We ran HSE06 hybrid DFT on a (100) slab of TiTa2Si2 [P4/mbm] (film thickness 6.6 Å) and found that its work function φ is 4.21 eV.